Computed values

Q: What does DFT (r2SCAN) give for an Pt atom inserted into amorphous TiN (inserted into the largest voids, then relaxed, average over sites) (remark: a learned potential made the glass)?
A: The q$_{Bader}$(Pt) at the energy minimum is -1.18 e, the Pt Bader volume at the local minimum is 23.6 Å³, the magnetic moment of Pt at its equilibrium site is 0.0 μB and the equilibrium distance between Pt and the closest atom is 2.27 Å.

Task: estimate the rev-vdW-DF2 result for an adlayer of N(CH3)2 on Si-terminated tetragonal MoSi2(112) (1.24 nm² cell) (remark: not checked against measurements; the surface itself rearranges).
Answer: adlayer energy of formation normalized per adsorbate, 5.6 adsorbates per nm², reference gases CH$_4$, NH$_3$ and H$_2$ 1.15 eV and adlayer energy of formation normalized per adsorbate, 6.5 adsorbates per nm², reference gases CH$_4$, NH$_3$ and H$_2$ 1.41 eV

Task: estimate the transition-state theory on RPBE with r2SCAN+rVV10's prefactor result for an isolated Mo adatom on Cu(110) under 3% biaxial tensile strain (remark: not checked against measurements; the adatom is metastable, as it's lower once it enters or rearranges the surface; the prefactor is assumed, and may be tenfold off; only a scale, as the barrier is under 3 kT).
Answer: surface exchange rate per path for the adatom at 400 °C 7.9e+10 s⁻¹

Task: estimate the r2SCAN-D4//ωB97X-D3(BJ) result for gaseous TiOBr (name: bromooxotitanium) (remark: not checked against measurements).
Answer: IE_v 8.33 eV, adiabatic IP 7.77 eV, vertical electron affinity 1.53 eV and adiabatic electron affinity EA_ad 1.67 eV

Task: estimate the r2SCAN+rVV10 result for the reaction Si-O + HF → Si-F + H-O of one molecule with one Si-O bond in amorphous SiO2 with one OH group to six Si (modelled as Si36O75H6) (at one 1.64 Å bond picked for a low transition state, with the attacked Si bonded to 4 O, and the leaving O to 2 Si at an angle of 120° to the bond) (remark: this method missed its lab check on reaction energies; the glass is a bond-switching model; counted from a lower form of the glass).
Answer: ΔG of reaction at 25 °C, 1 bar per gas -0.19 eV, ΔG of reaction at 400 °C, 1 bar per gas 0.35 eV and ΔG of reaction at 900 °C, 1 bar per gas 1.04 eV

Q: What does DFT (PBEsol) give for P21/c HfO$_2$ co-doped with 6.25% Y and 6.25% Gd on the cation sublattice, charge-compensated by vacancies on 3.12% of O sites (fully relaxed Hf$_{28}$Y$_2$Gd$_2$O$_{62}$ supercell, one special quasi-random structure)?
A: The orientationally averaged static dielectric constant, clamped cell is 18.1, the lowest principal clamped static permittivity ε^S is 15.7, the second-largest principal static permittivity at constant strain is 18.5 and the highest principal static relative permittivity at constant strain is 20.2.

Q: What does hybrid DFT (HSE06) give for interstitial Mo in diamond cubic Si in Fd-3m (net spin 1 μB at charge +1 and 0 μB at charge 0)?
A: The transition level ε(1+/0) measured from the VBM is 0.30 eV and the transition level ε(1+/0) measured down from the CBM is 0.84 eV.
As measured, Si (Fd-3m) has a defect level above the valence band of 0.28 eV (single crystal, for Mo, single donor, interstitial Mo, average of several groups' results) and a defect level above the valence band of 0.28 eV (for Mo, donor, interstitial).

Task: estimate the r2SCAN+rVV10 result for the reaction O-H* + Ru(dmbd)(CO)3 → O-Ru(CO)3(dmbd·H)* (Ru(dmbd)(CO)3 = tricarbonyl(2,3-dimethylbutadiene)ruthenium) on amorphous WO$_3$ surface bearing 4.1 OH groups per square nanometer, a model of the native oxide on W metal (supercell area of 1.46 nm²) (remark: one patch of a glass that a learned potential made).
Answer: newly formed H-C bond length in the product 1.08 Å and newly formed Ru-O bond length in the product 2.18 Å

Task: estimate the rev-vdW-DF2//r2SCAN+rVV10 result for the reaction OH* + aniline → NHPh* + H2O (surface group's replacement) on hydroxylated MgO(111) with 13.1 bridging OH per nm² (surface supercell of 0.91 nm²) (remark: not checked against measurements; a lower path may exist; includes a rearrangement after desorption; the product isn't quite the equation's).
Answer: energetic span of the reaction path, desorption included (largest rise from any state to a later one) 2.43 eV

Q: What does r2SCAN + T-matrix and Boltzmann transport give for interstitial F in zinc-blende GeSi in F-43m (ordered model, charge -1, no free-carrier scattering, 1e20 defects/cm³) (remark: this method missed its lab check on dopants that give free carriers; the real, disordered material conducts heat much less well)?
A: The average phonon-defect scattering rate at 0.5 THz is 0.0041 ns⁻¹, the average phonon-defect scattering rate at 1 THz is 0.073 ns⁻¹, the average phonon-defect scattering rate at 1.5 THz is 0.46 ns⁻¹, the average phonon-defect scattering rate at 2 THz is 2.4 ns⁻¹, the average phonon-defect scattering rate at 3 THz is 29 ns⁻¹ and the average phonon-defect scattering rate at 4 THz is 22 ns⁻¹.

Task: estimate the optB88-vdW//rev-vdW-DF2 result for CCHCHCO(ads) → CCCHCO(ads) + H(ads) on the Mo(110) surface (remark: the same calculation in rev-vdW-DF2 missed its lab check).
Answer: activation energy from the adsorbed reactant 1.18 eV

Q: What does rev-vdW-DF2//r2SCAN+rVV10 give for the reaction O-H* + Hf(NEtMe)4 → O-Hf(NEtMe)3* + HNEtMe (Hf(NEtMe)4 = tetrakis(ethylmethylamido)hafnium) at a full inhibitor layer of bis(dimethylamino)dimethylsilane (bound by SiMe2(NMe2)2 + H* → SiC4H12N* + C2H7N; 1.7 per nm²) on amorphous HfO$_2$ with 6.7×10¹⁴ OH/cm² (supercell area of 1.19 nm²) (remark: not checked against measurements; a surface atom is drawn up, over an unknown barrier; an unconfirmed saddle; one patch of a glass that a learned potential made)?
A: The energy of the transition state with respect to the separated reactants is 1.00 eV, the activation energy from the adsorbed state is 1.85 eV and the shift of the transition-state energy by the inhibitor, inhibited less uninhibited surface, each at its best site is 2.76 eV.

Task: estimate the DFT (PBEsol) result for Si substituting for Al at the Σ5 (210)[001] symmetric tilt grain boundary in L12 Al3Sc (one solute atom per 1.12 nm²) (remark: not checked against measurements).
Answer: ΔW$_{sep}$ per solute atom (Rice-Wang), solute at the most stable site of either fracture surface, negative for embrittlement -0.18 eV

Task: estimate the r2SCAN+rVV10//rev-vdW-DF2 result for SiBr$_2$Cl$_2$* → SiBr$_2$Cl* + Cl* on the Si/Ti-terminated C54-TiSi$_2$(131) surface (lattice parameters a < b < c) (remark: the same calculation in rev-vdW-DF2 missed its lab check; it probably has a faster way to split).
Answer: activation energy from the adsorbed reactant 0.16 eV and apparent activation barrier, referenced to the gas-phase reactant -0.69 eV

Q: What does HSE06 ΔSCF give for an In atom (bonded to 6 O at 2.11 to 2.26 Å; 2.5 Å from the defect's centre; 6.5 Å into the amorphous InGaZnO4 from the interface) at an O vacancy with added H (charge +3; 6.3 Å into the amorphous InGaZnO4 from the interface) in a stack of amorphous SiO2 on amorphous InGaZnO4 (remark: atoms' shifts narrowly missed their lab check; one small model of the interface; includes a wider rearrangement of the stack; atoms move off their sites; the passivant doesn't stay bonded at the defect)?
A: The In 3d XPS peak shift toward higher binding energy from the average position inside the amorphous InGaZnO$_4$ before the defect is introduced is 0.92 eV.

Task: estimate the DD-RSH-CAM result for Cr on Al's site in alpha-AlF3 in R-3c (remark: less sure for a partly filled d or f shell; the host's gap may be too wide; this method missed its lab check).
Answer: transition level ε(1+/0) measured from the VBM 3.94 eV, transition level ε(1+/0) measured down from the CBM 11.58 eV, transition level ε(0/1-) measured from the VBM 11.09 eV and transition level ε(0/1-) measured down from the CBM 4.43 eV

Q: What does r2SCAN ΔSCF on r2SCAN+rVV10 geometries give for a surface Ru atom (bonded to 9 Ru, and to 2 C of the adsorbate; 0.3 Å above the adsorbate-free surface's top heavy atom) beside reacted W(CO)6 (split into C5O5W (on Ru) and CO (on Ru)) on bare Ru(0001) (coverage 0.99 per nm²) (remark: its lab check passed, but had no case like this; other products may be lower)?
A: The binding energy E$_b$ of the ruthenium 3d5/2 level with respect to the Fermi energy after calibration to one experimental line is 279.73 eV, the Ru 3d5/2 chemical shift referenced to the substrate's own Ru 3d5/2 line is -0.27 eV, the initial-state Ru 3d5/2 chemical shift referenced to the substrate signal is -0.32 eV and the Ru 3d5/2 XPS shift due to final-state effects, measured from the substrate's own peak is 0.05 eV.

Q: What does scalar-relativistic r2SCAN give for the H + Pt system (two neutral atoms in free space) (putative electronic ground state)?
A: The energy spacing of the two most stable electronic configurations identified at an interatomic distance of 0.3 Å is 0.95 eV, the energy spacing of the two most stable electronic configurations identified at an interatomic distance of 0.35 Å is 0.74 eV, the energy spacing of the two most stable electronic configurations identified at an interatomic distance of 0.4 Å is 0.54 eV, the energy spacing of the two most stable electronic configurations identified at an interatomic distance of 0.45 Å is 0.37 eV, the energy spacing of the two most stable electronic configurations identified at an interatomic distance of 0.5 Å is 0.23 eV and the energy spacing of the two most stable electronic configurations identified at an interatomic distance of 0.6 Å is 0.06 eV.

Q: What does DFT (r2SCAN) give for SiGe (F-43m) with 6.25% of the Ge atoms replaced by Bi (1.5×10²¹ cm⁻³) (periodically doped ordered alloy, neutral impurities, r2SCAN cell parameters from before doping) (remark: the same calculation in HSE06 missed its lab check)?
A: The relative change in optical effective mass due to spin-orbit coupling for the undoped host with rigid bands at the same electron density is 0.0 %.

Q: What does rev-vdW-DF2 give for substitutional W on the Si site 3.5 Å below the Ni-terminated δ-Ni$_2$Si(100) surface (lattice parameters b < a < c) (remark: metastable, as a structure with a displaced host atom lies lower)?
A: The signed vertical distance of W above the clean slab's top atoms is -3.71 Å, the off-centre displacement of the tungsten atom is 0.20 Å, the d$_{min}$(W–Ni) is 2.42 Å, the Bader net atomic charge Q(W) is 0.75 e and the maximum host-atom displacement is 0.33 Å.

Q: What does rev-vdW-DF2 give for SiBr$_2$CH$_3$ on Si-terminated tetragonal WSi$_2$(112) (remark: some starts fell apart, so it may be short-lived)?
A: The minimum Si-Si bond length between adsorbate and surface is 2.34 Å, the length of the C–H bond in the adsorbed state is 1.10 Å, the length of the C–Si bond in the adsorbed state is 1.87 Å and the length of the Si–Br bond in the adsorbed state is 2.26 Å.

Task: estimate the PBEsol on r2SCAN+rVV10 geometries result for a metal-ferroelectric-metal stack of (001)-oriented Pca2_1 HfO$_2$ and Si-terminated MoSi$_2$(001) at zero bias (8 cation planes thick, tetragonal MoSi2 strained to fit the film, abrupt single-domain model, polarization counted from cubic fluorite) (remark: not checked against measurements).
Answer: out-of-plane internal field E$_{int}$ in the film (positive if parallel to the polarization) 3.6 MV/cm

Q: What does BEEF-vdW on rev-vdW-DF2 geometries give for an ordered monolayer of the sulfonic acid C6H6O3S (R-SO3H → RSO3* + H*, R = phenyl, H* on a surface anion) on Al$_2$O$_3$(0001) (α phase, clean surface) (remark: not checked against measurements; a small difference, which magnifies errors; at one density or more, includes a rearrangement of the surface)?
A: The incremental reaction energy per added molecule (3.41 → 5.11 nm⁻², negative if exothermic) is -0.5 eV.

Task: estimate the PBE0-D3(BJ) result for the gas-phase reaction SiH3(NiPr2) → SiH4 + iPrN=CMe2 (remark: not checked against measurements).
Answer: enthalpy change of the reaction at 298 K 111.0 kJ mol⁻¹ and entropy change of the reaction at 298 K and 1 bar 157 J/(mol K)